Simulation summary

## CuIn2TiO6 (P21/c, #14)
r2SCAN+U results
E_form: -2.05 eV per atom

## K2CuScF6 (Fm-3m, #225)
HSE06 results
calculated lowest direct bandgap: 3.61 eV

## NaBaAs (P63/mmc)
a fit to the RPA's screening (on r2SCAN's bands) results
range-separation parameter of the model dielectric function: 1.12 Å⁻¹

## HfVO3(AsO4) (R3, #146)
r2SCAN results
magnetic moment: 0.00 μB/atom